First-principles data

[DFT-r2SCAN] ZrSn3Se8 (P-1), Cr substituting for Sn (site 1 of 2), 1 in 6 (remark: doubtful: the moment doesn't fit the electron count, so bands are partly filled on this k-mesh): total spin moment ms of the cell = 2.537 Bohr magnetons, largest atomic spin magnetic moment = 2.971 Bohr magnetons
[rSCAN] 4H-PbI2 (P63mc), Bi substituting for Pb, 12.5% Bi (remark: doubtful: the moment doesn't fit the electron count, so bands are partly filled on this k-mesh): total spin moment ms of the cell = 0.559 Bohr magnetons, largest atomic spin magnetic moment = 0.269 Bohr magnetons
[DFT-PBEsol] Sr3V2O8 (R-3m), In substituting for Sr (10-fold site), 1 in 6 (remark: doubtful): total spin moment ms of the cell = 0.124 Bohr magnetons, largest atomic spin magnetic moment = 0.030 Bohr magnetons
[DFT (LDA)] ilmenite-type LiNbO3 (R-3), Pd substituting for Li, 1 in 8: total spin moment ms of the cell = 1 Bohr magnetons, largest atomic spin magnetic moment = 0.671 Bohr magnetons
[MGGAC] FrRb3Te2 (P-4m2), neutral Rb vacancy (site 1 of 3), 24-atom cell: total spin moment ms of the cell = 1.004 Bohr magnetons, largest atomic spin magnetic moment = 0.098 Bohr magnetons
[HLE16] Ag2BC11F10 (Cm), middle pair: total spin moment ms of the cell = 2 Bohr magnetons, largest atomic spin magnetic moment = 0.353 Bohr magnetons
[DFT-PBEsol] double perovskite Sr2AlNbO6, Cr incorporated on the Al sublattice, 1 out of 4: total spin moment ms of the cell = 3 Bohr magnetons, largest atomic spin magnetic moment = 2.272 Bohr magnetons
[PBEsol+SOC] ZrO2 (zirconium oxide) (Pca21), Ca incorporated on the Zr sublattice, 25% Ca doping: total spin moment ms of the cell = 2 Bohr magnetons, largest atomic spin magnetic moment = 0.498 Bohr magnetons, max. abs. orbital moment on a single atom = 0.005 Bohr magnetons
[rVV10] fergusonite LaNbO4 (C2/c), Ba incorporated on the La sublattice, 1 out of 4 (remark: doubtful: the moment doesn't fit the electron count, so bands are partly filled on this k-mesh): total spin moment ms of the cell = 0.752 Bohr magnetons, largest atomic spin magnetic moment = 0.064 Bohr magnetons
[r²SCAN+rVV10] LiTi3O6 (R3), neutral Ti vacancy (site 2 of 3), 40-atom cell: total spin moment ms of the cell = 0.000 Bohr magnetons, largest atomic spin magnetic moment = 0.000 Bohr magnetons
[DFT-PBEsol] YScIn2N4 (yttrium scandium indium nitride) (P2/m), Ti incorporated on the Sc sublattice, 1 out of 4 (remark: doubtful: the moment doesn't fit the electron count, so bands are partly filled on this k-mesh): total spin moment ms of the cell = 0.669 Bohr magnetons, largest atomic spin magnetic moment = 0.331 Bohr magnetons
[MS-PBEl] FrY2F7 (Cmmm), neutral Y interstitial, 30-atom cell: total spin moment ms of the cell = 0.999 Bohr magnetons, largest atomic spin magnetic moment = 0.416 Bohr magnetons
[DFT-PBEsol] ordered HgS0.5Se0.25Te0.25 (I-42m), Bi incorporated on the Te sublattice, 1 out of 4 (remark: doubtful): total spin moment ms of the cell = 0.249 Bohr magnetons, largest atomic spin magnetic moment = 0.055 Bohr magnetons
[optB86b-vdW+U] Na2LiIrCl6 (sodium lithium iridium chloride) (R3), neutral missing Ir atom, 40-atom simulation cell: total spin moment ms of the cell = 3.001 Bohr magnetons, largest atomic spin magnetic moment = 0.471 Bohr magnetons
[DFT-PBEsol] ordered Mg0.125Zn0.875S0.625Se0.375 (P3m1), P incorporated on the S sublattice (site 5 of 5), 1 out of 15 (remark: doubtful): total spin moment ms of the cell = 0.452 Bohr magnetons, largest atomic spin magnetic moment = 0.080 Bohr magnetons
[r²SCAN+D3(BJ)-ATM] K2BC3N3 (Fdd2), Ge substituting for N (5-fold site), 1 in 12: total spin moment ms of the cell = 1 Bohr magnetons, largest atomic spin magnetic moment = 0.094 Bohr magnetons
[mTASK] LaHCl2 (R3m), neutral La interstitial, 28-atom cell: total spin moment ms of the cell = 3.005 Bohr magnetons, largest atomic spin magnetic moment = 0.766 Bohr magnetons
[DFT-PBEsol] 12R-Ba4CeMn3O12, N incorporated on the O sublattice (6-fold site), 1 out of 36 (remark: not the ground state): total spin moment ms of the cell = 26 Bohr magnetons, largest atomic spin magnetic moment = 2.339 Bohr magnetons
[DFT-r2SCAN] Ba2YInSe5 (barium yttrium indium selenide) (P21), As incorporated on the Se sublattice (next to 1 Y), 1 out of 20: total spin moment ms of the cell = 1 Bohr magnetons, largest atomic spin magnetic moment = 0.485 Bohr magnetons
[AM05] MgZn3SSe3 (Cm), Sb substituting for Mg, 1 in 4 (remark: doubtful): total spin moment ms of the cell = 0.110 Bohr magnetons, largest atomic spin magnetic moment = 0.064 Bohr magnetons
[SOGGA] spinel GeCu2O4 (I41/amd), Ru substituting for Cu, 1 in 8 (remark: doubtful: the moment doesn't fit the electron count, so bands are partly filled on this k-mesh): total spin moment ms of the cell = 2.506 Bohr magnetons, largest atomic spin magnetic moment = 2.219 Bohr magnetons
[DD-r²SCANH] Be2Zn3SSe4 (Cm), neutral missing Be atom (next to 2 S and 2 Se), 30-atom simulation cell (remark: doubtful): total spin moment ms of the cell = 0.500 Bohr magnetons, largest atomic spin magnetic moment = 0.163 Bohr magnetons
[DFT-r2SCAN] ordered Sc0.2Al0.8N (I-4m2), neutral missing Sc atom, 50-atom simulation cell: total spin moment ms of the cell = 3 Bohr magnetons, largest atomic spin magnetic moment = 0.531 Bohr magnetons
[rVV10] ordered WS0.5Te1.5 (P-3m1), Ta incorporated on the W sublattice (next to 6 Te), 1 out of 12 (remark: doubtful): total spin moment ms of the cell = 0.222 Bohr magnetons, largest atomic spin magnetic moment = 0.039 Bohr magnetons
[DFT (LDA)] Au-Cu compound AuCu (P-3m1), Co incorporated on the Cu sublattice, 1 out of 18 (remark: doubtful): total spin moment ms of the cell = 1.093 Bohr magnetons
[DFT-PBEsol] ordered In0.875Ga0.125P0.625As0.375 (P3m1), neutral missing P atom (site 3 of 5), 48-atom simulation cell (remark: doubtful): total spin moment ms of the cell = 0.162 Bohr magnetons, largest atomic spin magnetic moment = 0.012 Bohr magnetons
[SCAN] MoO3-II, Pt incorporated on the Mo sublattice, 25% Pt doping: total spin moment ms of the cell = 2 Bohr magnetons, largest atomic spin magnetic moment = 0.901 Bohr magnetons
[PBEsol+SOC] Na3PuO4 (Fmmm), neutral Na interstitial, 32-atom cell (remark: doubtful: the moment doesn't fit the electron count, so bands are partly filled on this k-mesh): total spin moment ms of the cell = 11.82 Bohr magnetons, largest atomic spin magnetic moment = 3.182 Bohr magnetons, max. abs. orbital moment on a single atom = 2.059 Bohr magnetons
[PBEsol+U] BaTiF5 (barium titanium fluoride) (C2/c), neutral missing F atom (site 1 of 3), 42-atom simulation cell: total spin moment ms of the cell = 7 Bohr magnetons, largest atomic spin magnetic moment = 1.283 Bohr magnetons
[DFT-PBEsol] ordered Mg0.2Cd0.4Hg0.4S (Imm2), neutral missing Cd atom (site 2 of 2), 30-atom simulation cell (remark: doubtful): total spin moment ms of the cell = 0.414 Bohr magnetons, largest atomic spin magnetic moment = 0.064 Bohr magnetons
[DFT-PBEsol] Ga4N3P (Pmn21), neutral missing Ga atom (site 3 of 3), 32-atom simulation cell (remark: doubtful: the moment doesn't fit the electron count, so bands are partly filled on this k-mesh): total spin moment ms of the cell = 1.778 Bohr magnetons, largest atomic spin magnetic moment = 0.459 Bohr magnetons
[PBEsol+SOC] GdNbO4 (C2/c), H substituting for O (4-fold site), 12.5% H: total spin moment ms of the cell = 12.91 Bohr magnetons, largest atomic spin magnetic moment = 6.677 Bohr magnetons, max. abs. orbital moment on a single atom = 0.091 Bohr magnetons